Simulation summary

Within EAM (force field), Mo4W (#12) is found to have a lowest optical phonon at the zone centre (negative if imaginary) of 133.5 cm⁻¹.